Computed values

PBEsol predicts that (Zn, Sb) co-doped TiO2 in the α-PbO2 structure (1 Zn and 2 Sb on Ti sites per 16 f.u.) (lowest-energy configuration found, zero stress) (remark: the same calculation in r2SCAN+rVV10 missed its lab check; the rutile cell can't hold a distortion that may lower it; these methods wrongly put other TiO2 phases below rutile; the α-PbO2-type cell's phonons weren't tested) has a relative energy (rutile = 0) of -12.6 meV per formula unit. r2SCAN+rVV10 gives anatase TiO2 co-doped with 1 Ga on Ti and 1 Cl on O sites per 16 formula units (lowest-energy configuration found, zero stress) (remark: this method missed its lab check; the rutile cell can't hold a distortion that may lower it; these methods wrongly put other TiO2 phases below rutile) a relative energy (rutile = 0) of 28.5 meV per formula unit.